DFT results

In2SeS(100) slab (space group Pmn21), thickness t = 6.1 Å by PET-OMat-S (machine-learned potential) → surface energy σ 0.49 J/m²
ScIn2Y3Al6N12 (space group P31m) by AM05 (remark: doubtful: it includes the strain energy of another functional's geometry) → E_mix (ref. InYAl2N4 and ScYAl2N4, both P3m1) 2.536 meV/atom
WVO4 (space group Cmmm), (010) surface, 6.9 Å film by GGA-PBE → surface energy σ 0.69 J/m²
tetragonal tin monoxide, +1.2% biaxial strain in the (001) plane by PBE+D3(BJ) → N(E) within ~0.4 eV of EF 0.034 states/eV per atom